According to PBEsol+D3(BJ), orthorhombic BaGa₂Al₂ (No. 44) (remark: doubtful: it includes the strain energy of another functional's geometry) has a formation energy of -0.37 eV/atom.

At the PBE level, Li2PtGa (F-43m) shows a formation energy of -0.65 eV/atom.

According to PBEsol, tetragonal Cs₂Tl₂BrCl₅ (No. 107) has a formation energy of -1.34 eV/atom.

According to vdW-DF-cx, rhombohedral CaNS₃ (No. 148) (remark: doubtful: it includes the strain energy of another functional's geometry) has a formation energy of -0.71 eV/atom.

According to r2SCAN, trigonal Ga₅AlSb₆ (No. 156) has a formation energy of -0.24 eV/atom.

According to PBE, orthorhombic GeZrO₄ (No. 65) has a formation energy of -2.44 eV/atom.

At the PBE level, orthorhombic MgCd₂SSe₂ (No. 44) shows a formation energy of -0.85 eV/atom.

At the rSCAN level, rhombohedral La₂FeAlO₆ (No. 148) (remark: doubtful: it includes the strain energy of another functional's geometry) shows a formation energy of -3.10 eV/atom.

At the PBE level, monoclinic Pt₃Hg₃Sn₂ (No. 6) (remark: doubtful: it includes the strain energy of another functional's geometry) shows a formation energy of -0.14 eV/atom.

At the SevenNet-l3i5 (machine-learned potential) level, TaNbO5 (P1) (P1 order with 33% unlike pairs) shows a formation energy of -2.68 eV/atom.

At the PET-MAD-S 1.6+D3(BJ) (machine-learned potential) level, HgZnBiI (P3m1) shows a formation energy of -0.16 eV/atom.

According to PET-OMat-S (machine-learned potential), rhombohedral Li₂GeWS₆ (No. 146) has a formation energy of -0.58 eV/atom.

At the PET-OMat-S (machine-learned potential) level, tetragonal Be₁₂Ta (No. 139) shows a formation energy of -0.17 eV/atom.

At the PBEsol level, trigonal MnZnTe₂ (No. 164) shows a formation energy of -0.03 eV/atom.

According to PET-OMAD-S (machine-learned potential), trigonal Cu₂SbBr (No. 156) (remark: doubtful: it includes the strain energy of another functional's geometry) has a formation energy of 0.00 eV/atom.

At the PBE level, orthorhombic Hf₂ZrNbO₈ (No. 25) (remark: doubtful: it includes the strain energy of another functional's geometry) shows a formation energy of -3.20 eV/atom.